DFT results

near-interface V_O–H defect in the m-HfO2(001)/a-SiO2 stack, m-HfO2 side of interface 1, defect-interface separation 1.5 Å by HSE06 (remark: one site in one model; shallow levels aren't counted; the passivant doesn't stay bonded at the defect; the defect moves or rebonds away from this site; includes a wider rearrangement of the stack; its depth differs with its charge) => lowest-energy charge state with the Fermi level at the valence-band maximum of monoclinic HfO2 3 e, stable charge state at E_F = E_CBM of monoclinic HfO2 -1 e